When WOF₃ (P2₁2₁2₁) is calculated with r2SCAN+U, the computed minimum direct energy gap is 1.35 eV and the computed energy gap including spin-orbit interaction is 1.32 eV.
We ran HSE06 on AgCrTiSe₄ (Ima2) and found that its computed minimum direct energy gap is 0.57 eV.
We ran HSE06 on Na₂NiIrO₄ (P2/m) and found that its computed minimum direct energy gap is 1.65 eV.
When Cu₂SnTe₂ (C2/c) is calculated with HSE06, the computed minimum direct energy gap is 0.49 eV, the computed energy gap including spin-orbit interaction is 0.37 eV and the computed smallest direct gap including spin–orbit coupling (SOC) is 0.47 eV.
When FeScO3 (P63/mmc) is calculated with r2SCAN+U, the computed minimum direct energy gap is 2.13 eV.
When ZrTe2Br5 (C2/m) is calculated with HSE06, the computed minimum direct energy gap is 1.54 eV, the computed energy gap including spin-orbit interaction is 1.44 eV and the computed smallest direct gap including spin–orbit coupling (SOC) is 1.54 eV.
We ran r2SCAN on Na3PtGa3O8 (R-3m) and found that its computed minimum direct energy gap is 3.20 eV and its computed energy gap including spin-orbit interaction is 2.92 eV.
When BiGaTe₂ (R-3m) is calculated with HSE06, the computed minimum direct energy gap is 0.36 eV and the computed energy gap including spin-orbit interaction is 0.00 eV.
When CuTiPS5 (P-1) is calculated with r2SCAN+rVV10, the computed minimum direct energy gap is 0.75 eV.
We ran r2SCAN on Rb₂BaThO₄ (P2/m) and found that its computed minimum direct energy gap is 3.20 eV and its computed energy gap including spin-orbit interaction is 3.08 eV.
When Cs₃CaSn₂F₉ (P-3m1) is calculated with HSE06, the computed minimum direct energy gap is 4.32 eV, the computed energy gap including spin-orbit interaction is 3.86 eV and the computed smallest direct gap including spin–orbit coupling (SOC) is 4.04 eV.
We ran HSE06 on Ba3WO6 (R-3) and found that its computed minimum direct energy gap is 4.48 eV, its computed energy gap including spin-orbit interaction is 4.43 eV and its computed smallest direct gap including spin–orbit coupling (SOC) is 4.44 eV.